DFT results

Q: What does r²SCAN give for a H(i)^0 center in Br5Cs2ITh (space group #107) (36-site supercell)?
A: The theoretical widest DOS gap near the Fermi level E_F is 3.378 eV and the theoretical E_gap (HOMO-LUMO) is 3.378 eV.